1. pristine Cu(100) after an uptake of 1.0 Cl atoms nm⁻², recoil ejection of Cl from the surface, outward normal impulse on an outermost chlorine atom bound to the surface via 4 copper neighbors, recoil energy 3.771 eV, one trajectory in a 1.01 nm² simulation cell at 0 K: r²SCAN molecular dynamics (remark: the fragment may still share charge with the slab where its flight was stopped) magnetic moment within the Cl's atomic spheres (at 13.21 fs) 0.00 μB, magnetic moment within the Cl's atomic spheres (at 24.46 fs) 0.00 μB, magnetic moment within the Cl's atomic spheres (at 40.16 fs) 0.00 μB, magnetic moment within the Cl's atomic spheres (at 55.75 fs) 0.00 μB, magnetic moment within the Cl's atomic spheres (at 77.96 fs) 0.27 μB
2. Cl-substituted Si(100)-(2×1):OH,H (3.4 Cl/nm² replacing OH, originally one OH and one H per dimer with every OH on the same side of the row), recoil ejection of Cl from the surface, individual trajectory of chlorine recoiling perpendicularly outward from the very top of the slab, initial kinetic energy 5.035 eV, 1 Cl–Si bond to the surface, 0 K, 1.18 nm² cell: r²SCAN molecular dynamics magnetic moment within the Cl's atomic spheres (at 10.18 fs) 0.00 μB, magnetic moment within the Cl's atomic spheres (at 22.53 fs) 0.00 μB, magnetic moment within the Cl's atomic spheres (at 37.93 fs) 0.00 μB, magnetic moment within the Cl's atomic spheres (at 55.53 fs) 0.36 μB, magnetic moment within the Cl's atomic spheres (at 79.73 fs) 0.47 μB, magnetic moment within the Cl's atomic spheres (at 108.33 fs) 0.50 μB
3. initially bare monoclinic HfO2(-111), then modified (O replaced by 2 Cl: 0.8 per nm²), recoil ejection of Cl from the surface, 6.731 eV Cl recoil perpendicular to and away from the surface, site 0.20 Å below the outermost atom, 2 Cl–Hf surface bonds, cell area 1.31 nm², 0 K, one run: r²SCAN molecular dynamics (remark: the fragment may still share charge with the slab where its flight was stopped) magnetic moment within the Cl's atomic spheres (at 8.86 fs) 0.00 μB, magnetic moment within the Cl's atomic spheres (at 18.65 fs) 0.00 μB, magnetic moment within the Cl's atomic spheres (at 27.64 fs) 0.00 μB, magnetic moment within the Cl's atomic spheres (at 39.58 fs) 0.00 μB, magnetic moment within the Cl's atomic spheres (at 52.81 fs) 0.00 μB, magnetic moment within the Cl's atomic spheres (at 64.81 fs) 0.00 μB